DFT results

Formula  Space group  System  Functional  IP [eV]
Br2 I1 Sc1  No. 12  two-dimensional structure, 1 layer thick  HISS  7.89
Cl2 Rb1(100) slab  No. 139  film thickness 11.2 Å  r²SCAN+SOC  5.74